Task: estimate the r2SCAN+D3(BJ) result for tetragonal Cu₂AlGaS₄ in I4̄ (remark: doubtful: it includes the strain energy of another functional's geometry).
Answer: mixing enthalpy with respect to I4̄2d CuGaS₂ and I4̄2d CuAlS₂ 1.196 meV atom⁻¹